Calculated properties

| formula | space group | case | functional | remark | result |
|---|---|---|---|---|---|
| amorphous In-Ga-Zn oxide (In:Ga:Zn = 1:3:2) | - | O atom (bonded to 2 In and 1 Zn at 1.86 to 2.09 Å), defect-free, quenched sample 6 | r2SCAN meta-GGA | such values missed their lab check; a learned potential made the glass | C_Q(¹⁷O) 4.25 MHz; quadrupole asymmetry parameter η 0.81 |
| a-InGaZnO (In:Ga:Zn = 1:4:1) | - | O atom (bonded to 1 In and 2 Ga; 2.75 Å from the defect) at an O vacancy holding one H (charge -1; as H on metal; the missing O was bonded to 1 In, 1 Ga and 1 Zn; nearest metals Ga at 1.7 Å, In at 2.0 Å, Zn at 2.2 Å, Ga at 3.2 Å and Ga at 3.7 Å) | r2SCAN meta-GGA | not checked against measurements; a learned potential made the glass; metals trap two of the electrons, and in HSE06 such forms are almost never as stable as charge +1; without the cell's charged background, about 0.2 eV higher per unit of positive charge; with the core hole its sign may differ | initial-state O 1s core-level shift (CLS) from the mean O binding energy in the defect-free film 0.61 eV; ΔE_B(O 1s, initial state) with respect to the same site in the defect-free cell 0.43 eV |
| monoclinic ZrO2 | P21/c | Tc on Zr's site, charge -1, spin 1, about C1 symmetry, nucleus: O with 2 Zr at 2.00 to 2.13 Å and 1 Tc at 2.02 Å, 2.02 Å from the atom with the most spin | PBEsol on HSE06 geometries | - | isotropic ¹⁷O HFCC -0.06 MHz; anisotropic ¹⁷O hyperfine coupling constant b (A∥ = a + 2b) -3.03 MHz; eQV_zz/h at the ¹⁷O nucleus -2.37 MHz; ∫(ρ↑ − ρ↓) dV over the atom's Voronoi cell 0.046 electrons |
| HfSiO4 | I41/amd | N on O's site next to P on Si's site, in its lowest form at each charge | HSE06 hybrid DFT | not checked against measurements | ΔV_rel (q = -2, E_F = E_V) 8.4 Å³; ΔV_rel (q = -2, E_F = E_C) 0.5 Å³; strain derivative of the defect formation energy, dE_f/dε, for biaxial tension in the (001) plane, q = -2, E_F at the VBM -49 meV/%; rate of change of the formation energy with uniaxial-stress tensile strain along [100], q = -2, Fermi energy at the valence band edge, lowest value over orientations -25 meV/%; max ∂E_form/∂ε for [100] uniaxial stress, tension positive, maximum taken over orientations, charge state q = -2, ε_F = VBM -22 meV/% |
| Ga:CdS in the wurtzite (P6₃mc) structure at [Ga] = 5.5×10²⁰ cm⁻³, i.e. 2.78% of the Cd sites | - | periodic array of neutral dopants, at the undoped r2SCAN+rVV10 lattice, no spin-orbit coupling | LAK on r2SCAN geometries | not checked against measurements | energy shift of the top of the valence band on doping, with the cores of the host atoms lined up -0.034 eV; VBM spectral weight 93 %; gallium character of the valence band edge 0.1 %; CBM energy of the doped crystal relative to the pristine CBM, after alignment at the host cores -0.102 eV; spectral weight retained by the conduction band edge 96 %; percentage contribution of gallium to the conduction band minimum (CBM) 4.1 % |
| [Ba(C₄H₄O₆)(OH)(H₂O)₅]− in water | - | dodecahedral, singlet, ligand bound by 2 carboxyl O, protonated at alcohol O ×2; ligand, in any protonation state: L-tartrate | B3LYP-D4/C-PCM with 12 explicit outer waters | - | mean Ba–O_carboxyl distance 2.812 Å; average Ba–OH bond length 2.699 Å; average Ba–O distance to the coordinated water molecules 2.887 Å; number of hydrogen bonds accepted from the solute by outer-shell water molecules 7; number of H-bonds accepted from outer-shell waters 10 |
| Pd located at the Σ5 (001) twist grain boundary of fcc Cu | - | one solute atom per 0.64 nm² | DFT (PBEsol) | the same calculation in r2SCAN missed its lab check | minimum segregation energy over all sites, relative to a substitutional site in bulk Cu (negative if bound) -0.30 eV |
| α-Al₂O₃(0001) hydroxylated to 15.3 bridge-bonded OH per nm² | - | ordered monolayer of the silanetriol C6H3F5O3Si (O-H* + R-Si(OH)3 → O-Si(OH)2R* + H2O, R = pentafluorophenyl), 3.41 molecules per nm², 2 per cell | rev-vdW-DF2 | this kind of calculation missed its lab check; such changes were mostly too negative; the silanes aren't cross-linked | change in work function after coating, taken as the vacuum-level step with band bending neglected 1.84 eV |
| bare (110) surface of NiAl | - | ordered monolayer of the carboxylic acid C13H23F3O2 (R-COOH → RCOO* + ½ H2, R = 12,12,12-trifluorododecyl), 4.33 molecules per nm², 1 per cell | r2SCAN+rVV10 on rev-vdW-DF2 geometries | not checked against measurements | reaction energy per molecule relative to the uncoated surface and gas-phase molecules (negative = favorable) -2.52 eV; work function of the bare surface 4.90 eV |
| reaction Ni(CH2CHCH2)(Cp)* → Ni(CH2CHCH2)* + (Cp)* on Ni/Si-terminated NiSi(111) precovered with 1.9 (Cp) per nm² | - | 1.54 nm² cell | harmonic transition-state theory on RPBE//rev-vdW-DF2 | a lower path may have been missed; may be too fast, as any rise to the separated fragments isn't counted | log10 of the forward rate constant in s⁻¹ at 200 °C 8.5; log10 of the forward rate constant in s⁻¹ at 300 °C 9.6; log10 of the forward rate constant in s⁻¹ at 400 °C 10.3; log10 of the reactive sticking coefficient at 300 °C, neglecting site blocking by the layer -7.9 |
| a-InGaZnO (In:Ga:Zn = 2:1:1) | - | In atom (bonded to 5 O; 3.91 Å from the defect) at an O vacancy holding two H (charge +2; as one H on metal and a hydroxyl; the missing O was bonded to 1 In, 2 Ga and 1 Zn; nearest metals Ga at 1.7 Å, Zn at 2.0 Å, In at 2.2 Å, Ga at 2.9 Å and In at 3.8 Å) | r2SCAN meta-GGA | such values missed their lab check, which had only other elements; a learned potential made the glass | quadrupole coupling constant C_Q of ¹¹⁵In -209 MHz; quadrupole asymmetry parameter η 0.38 |
| interstitial H near the interface of SiO2 on the polar faces of Al0.25Ga0.75N | - | 2.4 Å into the amorphous SiO2 from interface 1, the metal face, (0001), of Al0.25Ga0.75N against SiO2, bonded to 1 O at charge +1, bonded to 1 Al + 1 Si at charge -1 | HSE06 hybrid DFT | one site in one model; the H stays a proton, with its electrons on the stack's own atoms; this method missed its lab check | isotropic HFCC (69Ga) of the atom with the largest spin population, charge state 0 4079.1 MHz |
| Pd₂Al₃ intermetallic | P-3m1, no. 164 | suspended (11-20)-oriented film, 1.05 nm in thickness,, 5 atomic layers, 300 K, current along [0001] | RPBE on rescaled r2SCAN geometries | not checked against measurements | ballistic conductance divided by width (G_b/W) 6.23 G₀/nm; G_ballistic/A 0.452 ×10¹⁵ S/m²; ballistic conductance per unit area normalised by its bulk value 0.991; σ/σ_bulk in the constant relaxation time approximation with τ = τ_bulk 0.775 |
| fluorinated monoclinic HfO₂(-111) surface at a F coverage of 18.3 nm⁻² | - | reaction Hf* + 4 F* + 2 Sn(acac)2(g) → Hf vacancy + HfF2(acac)2(g) + 2 SnF(acac)(g) at a top Hf atom (originally bonded to 6 F; already out on the surface, 6.3 Å from its lattice site), in a rebuilt form of the surface, 1.31 nm² cell | rev-vdW-DF2//r2SCAN+rVV10 | r2SCAN+rVV10 missed its lab check on which materials etch; the surface has many rebuilt forms, and lower ones may exist; the surface is metastable, as it has a lower form | net reaction energy per atom removed 1.14 eV |
| non-crystalline Ga-Zn oxide of metal composition Ga:Zn = 2:1 | - | Zn atom (bonded to 5 O at 1.95 to 2.36 Å), defect-free, quenched sample 3 | HSE06 on r2SCAN geometries | such values missed their lab check; a learned potential made the glass | C_Q(⁶⁷Zn) -15.7 MHz |
| ZB GaAs | - | W-on-Ga substitution, neutral, 1 unpaired electron, 1e20 defects/cm³ | r2SCAN + T-matrix and Boltzmann transport | this method missed its lab check; leaves out scattering by the defect's spin or reorientation; rough, as the forces aren't linear in the displacement; the force constants are rough; sensitive to a small gap between the defect's levels | mean defect-induced phonon scattering rate at 0.5 THz 0.068 ns⁻¹; mean defect-induced phonon scattering rate at 1 THz 1.1 ns⁻¹; mean defect-induced phonon scattering rate at 1.5 THz 11 ns⁻¹; mean defect-induced phonon scattering rate at 2 THz 65 ns⁻¹; mean defect-induced phonon scattering rate at 3 THz 43 ns⁻¹; mean defect-induced phonon scattering rate at 4 THz 13 ns⁻¹ |
| non-crystalline In-Zn oxide of metal composition In:Zn = 1:3 | - | O atom (bonded to 1 In and 3 Zn; 3.51 Å from the defect) at two interstitial H from a split H2 (charge 0; as one H on metal and a hydroxyl; the metals nearest to either H are Zn at 1.6 Å, Zn at 2.3 Å, Zn at 2.4 Å, Zn at 2.4 Å and Zn at 2.6 Å) | r2SCAN meta-GGA | not checked against measurements; a learned potential made the glass; with the core hole its sign may differ | initial-state O 1s core-level shift (CLS) from the mean O binding energy in the defect-free film 0.07 eV; ΔE_B(O 1s, initial state) with respect to the same site in the defect-free cell -0.03 eV |
| [Ru(C₂H₇NO)(OH)(H₂O)₄]+ in aqueous media | - | octahedral, singlet, ligand bound by 1 amine N, protonated at alcohol O; ligand, in any protonation state: ethanolamine | B3LYP-D4/C-PCM with 12 explicit outer waters | - | mean coordination bond length ⟨Ru–N(amine)⟩ 2.115 Å; average Ru–OH bond length 2.126 Å; average Ru–O distance to the coordinated water molecules 2.182 Å; number of hydrogen bonds accepted from the solute by outer-shell water molecules 8; number of H-bonds accepted from outer-shell waters 5 |
| bare (111)-oriented rhodium surface | - | ordered monolayer of the amine C8H19N (R-NH2 → RNH2*, R = octyl), 4.02 molecules per nm², 1 per cell | optB88-vdW on rev-vdW-DF2 geometries | this kind of calculation missed its lab check; such changes were mostly too negative; noisy by about 0.05 eV | work function change upon coating -2.88 eV |
| AlSb | F-43m | Ca on Al's site | r2SCAN+rVV10 with HSE06 band edges | this method missed its lab check | lowest stable charge state -1 e |
| antipolar orthorhombic (Pbca) HfO2 with Ba on 6.25% of the cation sites and compensating vacancies on 3.12% of the O sites | - | clamped to the polar phase's (111) plane at 0% biaxial strain, in its own lowest orientation, one quasi-random Hf30Ba2O62 cell | DFT (PBEsol) | not checked against measurements | shortest lattice parameter of the pseudocubic cell 4.994 Å; intermediate pseudo-cubic cell parameter 5.113 Å; long-axis lattice parameter of the pseudocubic cell 5.272 Å |
| In | I4/mmm, no. 139 | body-centred tetragonal structure, in shear on (011) along [100], other stresses relaxed | r2SCAN meta-GGA | in r2SCAN the structure is unstable, or nearly so, even before it's strained | modulus of rigidity at low strain 6.0 GPa |
| P-doped ZnTe (F-43m, 6.25% of Te sites substituted, 1.1×10²¹ cm⁻³) | - | periodic array of neutral dopants, at the undoped r2SCAN+rVV10 lattice, no spin-orbit coupling | TASK on r2SCAN geometries | the same calculation in HSE06 missed its lab check | theoretical change in E_g with doping (host-like valence edge to host-like conduction edge) -0.036 eV |
| HfO₂ on SiO₂/Si(110) | - | Hf atom (bonded to 5 O at 1.94 to 2.18 Å; 2.2 Å from the defect's centre; 0.4 Å into the amorphous SiO2 from the SiO2/HfO2 interface nearest the channel's upper face) at an O vacancy (charge 0; 1.0 Å into the amorphous SiO2 from the SiO2/HfO2 interface nearest the channel's upper face) in a stack | HSE06 ΔSCF | atoms' shifts narrowly missed their lab check; one small model of the interface; a final state kept from drawing electrons into an empty level; the frozen core made Hf's shifts 21% too large in test molecules; includes this model's interface dipole | E_B − ⟨E_B⟩ for Hf 4f (average taken inside the amorphous HfO₂ without the defect) 0.32 eV |
| aqueous reaction HF + H4F2N2Si2 (SMILES F[Si]1(F)N[SiH2]N1) → SiF3(NHSiH2NH2) | - | undissociated molecules at 1 mol/L in pure water, no explicit solvent | r2SCAN-D4/SMD//B3LYP-D4 | checked against only a few measurements; the continuum hydrates HF too weakly | Gibbs free energy change for the reaction at 25 °C -130.4 kJ mol⁻¹ |
| amorphous InGaZnO₄ surface at a coverage of 6.9 OH per nm² | - | O atom (in C2H7O3Sn; bonded to C and Sn, and to In of the surface) of the adsorbed product of the step O-Sn(OMe)3* + H2O → O-Sn(OH)(OMe)2* + MeOH (earlier: Sn(OMe)4 monomer binds at O-H and loses OMe as MeOH), coverage 0.86 per nm² | PBEsol ΔSCF on r2SCAN+rVV10 geometries | its lab check passed, but had no case like this; one small patch, and a learned potential made the glass; the surface is metastable, as it has a lower form; the product may have lower forms | O 1s binding energy (referenced to the vacuum level of the adsorbate-free surface, calibrated to one measured line) 536.58 eV; O 1s CLS relative to the substrate component 1.94 eV |
| amorphous In-Ga-Zn oxide (In:Ga:Zn = 3:2:1) | - | O atom (bonded to 2 In and 1 Ga; 2.77 Å from the defect) at interstitial H (charge -1; as a hydroxyl; nearest metals Ga at 2.4 Å, In at 2.8 Å, In at 3.0 Å, In at 3.2 Å and Ga at 3.2 Å) | r2SCAN meta-GGA | such values missed their lab check; a learned potential made the glass; it may ionize in a larger cell; metals trap two of the electrons, and in HSE06 such forms are almost never as stable as charge +1; includes a lasting rearrangement of the glass | C_Q(¹⁷O) 5.43 MHz; quadrupole asymmetry parameter η 0.28 |
| initially bare Ag(111), after adsorbing 20.8 F per nm² | - | 0.86 nm² cell | r2SCAN+rVV10 | a rebuilt layer, which a real surface needn't reach | average Bader effective charge of introduced F bonded to 6 Ag, at least one at a height exceeding 0.6 Å above that F -0.73 e; average d(F–Ag) (added F bound to 6 Ag, one or more of which sit over 0.6 Å above it) 2.445 Å |
| amorphous Al2O3 on amorphous InGaZn4O7 | - | Al atom (bonded to 5 O at 1.82 to 1.92 Å; 4.6 Å from the defect's centre; 2.2 Å into the amorphous Al2O3 from the interface) at an O vacancy with added H (charge +3; 2.6 Å into the amorphous Al2O3 from the interface) in a stack | HSE06 ΔSCF | atoms' shifts narrowly missed their lab check; one small model of the interface; includes a wider rearrangement of the stack; atoms move off their sites; the passivant doesn't stay bonded at the defect; the frozen core made Al's shifts 12% off in test molecules | E_B − ⟨E_B⟩ for Al 2p (average taken inside the amorphous Al₂O₃ without the defect) 0.57 eV |
| gas-phase dissociation TiH(vinyl)3 → Ti(vinyl)3 + H | - | - | r2SCAN-D4//ωB97X-D3(BJ) | not checked against measurements | bond dissociation energy (BDE) at 0 K 2.53 eV |
| Si(SiH₃)₂F-H cluster (silicon model) with its Si-H bond oxidized by H₂O₂ and F⁻ in aqueous solution | - | 3 further explicit waters, etchant at 1 mol/L, its parts already together, multistep oxidation | DLPNO-CCSD(T)/CBS//B3LYP-D4 plus ωB97M-V/SMD solvation | this method missed its lab check | ΔG‡ at 25 °C (maximum rise in G from the reactants or any prior on- or off-path minimum) 73.5 kJ mol⁻¹; log10 of the Eyring rate constant per bond (s⁻¹) at 25 °C and 1 M preassociated etchant -0.1 |
| O-site C with added H close to the a-Al₂O₃/a-InGaZnO₄ interface | - | 1.2 Å into the amorphous InGaZnO4 from interface 1 | HISS | one site in one model; the glass itself may hold the carrier; the passivant doesn't stay bonded at the defect; includes a wider rearrangement of the stack; an unsure charge correction; its depth differs with its charge; the same calculation in HSE06 missed its lab check | (+7/+5) charge transition level above the VBM of amorphous InGaZnO₄ 2.67 eV |